Calculated properties

r2SCAN+U shifted to the HSE06 gap predicts that rhombohedral CoIn2GeO6 (space group R3) has a long-wavelength refractive index of 2.01, an optical permittivity ε_opt of 4.05, a RI at 589 nm of 2.06, a birefringence in the long-wavelength limit of 0.053, a birefringence Δn at 589 nm of 0.058 and an optical absorption edge at 1 μm⁻¹ (direct transitions only) of 3.59 eV.

r2SCAN+rVV10 shifted to the HSE06 gap gives CsHg2AlSe4 (space group I222) a long-wavelength refractive index of 2.34, an optical permittivity ε_opt of 5.49, a RI at 589 nm of 2.51, a birefringence in the long-wavelength limit of 0.403, a birefringence Δn at 589 nm of 0.491 and an optical absorption edge at 1 μm⁻¹ (direct transitions only) of 2.76 eV.

r2SCAN shifted to the HSE06 gap gives monoclinic Cu2TeS3 (space group Cc) a long-wavelength refractive index of 3.20, an optical permittivity ε_opt of 10.3, a RI at 589 nm of 4.20, a birefringence in the long-wavelength limit of 0.328, a birefringence Δn at 589 nm of 0.647 and an optical absorption edge at 1 μm⁻¹ (direct transitions only) of 1.92 eV.

r2SCAN+rVV10 shifted to the HSE06 gap gives orthorhombic InSnF3 (space group Cmc21) a long-wavelength refractive index of 2.14, an optical permittivity ε_opt of 4.59, a RI at 589 nm of 2.32, a birefringence in the long-wavelength limit of 0.225, a birefringence Δn at 589 nm of 0.354 and an Abbe number V_d of 7.3.

r2SCAN shifted to the HSE06 gap gives CdAu2F8 (space group P4/mcc) a long-wavelength refractive index of 1.66, an optical permittivity ε_opt of 2.76, a RI at 589 nm of 1.69, a birefringence in the long-wavelength limit of 0.098, a birefringence Δn at 589 nm of 0.107 and an Abbe number V_d of 37.

r2SCAN+rVV10 shifted to the HSE06 gap gives triclinic C28H20N2O4 (space group P-1) a long-wavelength refractive index of 1.88, an optical permittivity ε_opt of 3.52, a RI at 589 nm of 1.99, a birefringence in the long-wavelength limit of 0.364, a birefringence Δn at 589 nm of 0.539 and an Abbe number V_d of 7.9.

r2SCAN+rVV10 shifted to the HSE06 gap predicts that monoclinic C3H7ClN6 (space group C2/m) has a long-wavelength refractive index of 1.75, an optical permittivity ε_opt of 3.07, a RI at 589 nm of 1.79, a birefringence in the long-wavelength limit of 0.349, a birefringence Δn at 589 nm of 0.382 and an Abbe number V_d of 30.

r2SCAN+U shifted to the HSE06 gap predicts that triclinic Cs2Fe2O(PO4)2 (space group P-1) has a long-wavelength refractive index of 1.68, an optical permittivity ε_opt of 2.81, a RI at 589 nm of 1.71, a birefringence in the long-wavelength limit of 0.079, a birefringence Δn at 589 nm of 0.091 and an Abbe number V_d of 29.

r2SCAN+rVV10 shifted to the HSE06 gap gives orthorhombic K2CuNbSe4 (space group Fddd) a long-wavelength refractive index of 2.37, an optical permittivity ε_opt of 5.63, a RI at 589 nm of 2.62, a birefringence in the long-wavelength limit of 0.221, a birefringence Δn at 589 nm of 0.323 and an optical absorption edge at 1 μm⁻¹ (direct transitions only) of 2.77 eV.

r2SCAN shifted to the HSE06 gap gives orthorhombic sodium hyperoxide (space group Pbca) a long-wavelength refractive index of 1.93, an optical permittivity ε_opt of 3.73, a RI at 589 nm of 2.54, a birefringence in the long-wavelength limit of 0.179, a birefringence Δn at 589 nm of 0.362 and an optical absorption edge at 1 μm⁻¹ (direct transitions only) of 2.39 eV.

r2SCAN shifted to the HSE06 gap predicts that trigonal Bi2In4S9 (space group P-3c1) has a long-wavelength refractive index of 2.95, an optical permittivity ε_opt of 8.70, a RI at 589 nm of 3.39, a birefringence in the long-wavelength limit of 0.048, a birefringence Δn at 589 nm of 0.006 and an optical absorption edge at 1 μm⁻¹ (direct transitions only) of 2.26 eV.

r2SCAN shifted to the HSE06 gap predicts that monoclinic K3Ca2RuO6 (space group C2/m) has a long-wavelength refractive index of 1.98, an optical permittivity ε_opt of 3.92, a RI at 589 nm of 2.06, a birefringence in the long-wavelength limit of 0.064, a birefringence Δn at 589 nm of 0.079 and an Abbe number V_d of 14.

r2SCAN shifted to the HSE06 gap + spin-orbit coupling predicts that PbAl2(SeO3)4 (space group P1) has a long-wavelength refractive index of 1.92, an optical permittivity ε_opt of 3.68, a RI at 589 nm of 1.96, a birefringence in the long-wavelength limit of 0.117, a birefringence Δn at 589 nm of 0.126 and an Abbe number V_d of 33.

r2SCAN shifted to the HSE06 gap gives monoclinic Cs3LiF4 (space group C2/m) a long-wavelength refractive index of 1.51, an optical permittivity ε_opt of 2.29, a RI at 589 nm of 1.52, a birefringence in the long-wavelength limit of 0.005, a birefringence Δn at 589 nm of 0.005 and an Abbe number V_d of 78.

r2SCAN+rVV10 shifted to the HSE06 gap predicts that rhombohedral RbGdTeS (space group R3m) has a long-wavelength refractive index of 2.39, an optical permittivity ε_opt of 5.72, a RI at 589 nm of 2.66, a birefringence in the long-wavelength limit of 0.145, a birefringence Δn at 589 nm of 0.293 and an optical absorption edge at 1 μm⁻¹ (direct transitions only) of 2.54 eV.

r2SCAN shifted to the HSE06 gap predicts that cubic Fr2NaEuF6 (space group Fm-3m) has a long-wavelength refractive index of 1.48, an optical permittivity ε_opt of 2.20, a RI at 589 nm of 1.49, an Abbe number V_d of 120, an optical absorption edge at 1 μm⁻¹ (direct transitions only) of 5.22 eV and a computed energy difference ΔE (absorption onset minus band gap) of 0.07 eV.

r2SCAN shifted to the HSE06 gap predicts that orthorhombic BaMoON2 (space group C2221) has a long-wavelength refractive index of 2.80, an optical permittivity ε_opt of 7.86, a RI at 589 nm of 3.23, a birefringence in the long-wavelength limit of 0.346, a birefringence Δn at 589 nm of 0.705 and an optical absorption edge at 1 μm⁻¹ (direct transitions only) of 2.09 eV.

r2SCAN shifted to the HSE06 gap predicts that monoclinic Ba2Cu2O3 (space group C2/m) has a long-wavelength refractive index of 1.97, an optical permittivity ε_opt of 3.87, a RI at 589 nm of 2.04, a birefringence in the long-wavelength limit of 0.032, a birefringence Δn at 589 nm of 0.041 and an Abbe number V_d of 17.

r2SCAN+rVV10 shifted to the HSE06 gap gives rhombohedral Cs2TlScBr6 (space group R-3) a long-wavelength refractive index of 1.87, an optical permittivity ε_opt of 3.50, a RI at 589 nm of 1.93, a birefringence in the long-wavelength limit of 0.027, a birefringence Δn at 589 nm of 0.030 and an Abbe number V_d of 20.

r2SCAN shifted to the HSE06 gap gives orthorhombic Ba4AgAuO6 (space group Cmcm) a long-wavelength refractive index of 2.20, an optical permittivity ε_opt of 4.85, a RI at 589 nm of 2.33, a birefringence in the long-wavelength limit of 0.082, a birefringence Δn at 589 nm of 0.084 and an Abbe number V_d of 11.

r2SCAN shifted to the HSE06 gap predicts that fergusonite lutetium orthoniobate (space group C2/c) has a long-wavelength refractive index of 2.13, an optical permittivity ε_opt of 4.54, a RI at 589 nm of 2.18, a birefringence in the long-wavelength limit of 0.119, a birefringence Δn at 589 nm of 0.130 and an Abbe number V_d of 37.

r2SCAN shifted to the HSE06 gap predicts that monoclinic AgSb3S5 (space group C2/m) has a long-wavelength refractive index of 3.95, an optical permittivity ε_opt of 15.6, a RI at 589 nm of 4.69, a birefringence in the long-wavelength limit of 0.493, a birefringence Δn at 589 nm of 0.897 and an optical absorption edge at 1 μm⁻¹ (direct transitions only) of 1.01 eV.

r2SCAN shifted to the HSE06 gap predicts that orthorhombic K2ZnO2 (space group Ibam) has a long-wavelength refractive index of 1.73, an optical permittivity ε_opt of 2.99, a RI at 589 nm of 1.77, a birefringence in the long-wavelength limit of 0.064, a birefringence Δn at 589 nm of 0.071 and an Abbe number V_d of 27.

r2SCAN+U+rVV10 shifted to the HSE06 gap predicts that orthorhombic cesium tetrabromomanganate (space group Pnma) has a long-wavelength refractive index of 1.72, an optical permittivity ε_opt of 2.97, a RI at 589 nm of 1.75, a birefringence in the long-wavelength limit of 0.019, a birefringence Δn at 589 nm of 0.021 and an Abbe number V_d of 34.